DFT results

| crystal | space group | case | functional | remark | migration energy E_m within the (001) plane excluding ZPE [eV] | diffusion barrier in the (001) plane with r2SCAN zero-point correction [eV] |
|---|---|---|---|---|---|---|
| Ti2AlN | P63/mmc | Cl migration by the interstitial mechanism | PBEsol on rescaled r2SCAN geometries | not checked against measurements | 1.32 | 1.30 |
| tetragonal TiAlN₂ | I4₁/amd | migration of the boron interstitial, on the way B takes a site of N and pushes that atom out | PBEsol on rescaled r2SCAN geometries | not checked against measurements; by separate channels that join only at a higher energy | 1.08 | 1.04 |
| trigonal Nb₂N | P3̄1m | migration of the fluorine interstitial | r2SCAN+rVV10 on rescaled r2SCAN geometries | not checked against measurements; one hop wasn't confirmed by a DFT saddle, so a barrier may be higher | 0.66 | 0.62 |
| hexagonal HfB₂ | P6/mmm | migration of the hydrogen interstitial | RPBE on rescaled r2SCAN geometries | not checked against measurements | 0.53 | 0.49 |
| hexagonal NbSi₂ | P6₂22 | migration of the boron interstitial | RPBE on rescaled r2SCAN geometries | not checked against measurements; by separate channels that join only at a higher energy | 2.04 | 2.01 |
| WSi2 | I4/mmm | F migration by the interstitial mechanism | RPBE on rescaled r2SCAN geometries | not checked against measurements | 0.24 | 0.22 |
| trigonal Ni₂Al₃ | P3̄m1 | migration of the bromine interstitial, at rest Br takes a site of Ni and pushes that atom out | RPBE on rescaled r2SCAN geometries | not checked against measurements; the lowest interstitial has a host atom off its site, which may take a high barrier to reach; reaching this path from the most stable site may cost more | 0.87 | 0.86 |
| tetragonal Ru₂Al₃ | I4/mmm | migration of the bromine interstitial | PBEsol on rescaled r2SCAN geometries | not checked against measurements; the small cell strains the interstitial, raising its energy; the small cell strains the saddle, raising its energy; reaching this path from the most stable site may cost more | 2.01 | 2.01 |